{"formula": "VFeCo4Ga2", "sg": "I41/amd", "xc": "r²SCAN", "density [g/cm3]": 8.65, "decomposition energy (negative if stable) [meV/atom]": 11, "atomisation energy per atom [eV/atom]": 4.51, "DOS at the Fermi level [per eV per atom]": 0.30}
{"formula": "sulvanite-type Cu3VTe4", "xc": "Boltzmann equation in r²SCAN+rVV10", "off-diagonal fraction κ_OD/κ_L at 300 K (BTE, r2SCAN) [%]": 0.74, "max-to-min anisotropy ratio of the phonon thermal conductivity at 300 K from r²SCAN BTE calculations": 1.00, "lowest principal lattice thermal conductivity at 300 K from the phonon Boltzmann equation with r2SCAN force constants [W m-1 K-1]": 6.78, "mean relative phonon linewidth at 300 K (BTE, r2SCAN) [%]": 0.75, "isotropic average of the lattice thermal conductivity tensor at 300 K (Boltzmann transport, r2SCAN meta-GGA) [W m-1 K-1]": 6.78}
{"formula": "chalcopyrite MgSnAs2", "xc": "DD-RSH-CAM with spin-orbit coupling", "computed bandgap difference (lowest direct − fundamental, DD-RSH-CAM) [eV]": 0.00}
{"formula": "NbMo7", "sg": "P4/mmm", "xc": "r²SCAN", "electrical resistivity of a square nanowire 8 nm wide at 300 K (r2SCAN, with any SOC correction) [μΩ-cm]": 18.4, "electron mean free time in the Drude model at 300 K [fs]": 15.9, "phonon-limited resistivity at 77 K from the Ziman formula (r2SCAN, including any spin-orbit correction) [μΩ-cm]": 0.68, "r2SCAN plasma frequency [eV]": 6.74, "temperature coefficient of the phonon-limited resistivity at 300 K (r2SCAN, with any spin-orbit correction) [% per K]": 0.385, "resistivity anisotropy ρ_max/ρ_min (r2SCAN, with any spin-orbit correction)": 1.01}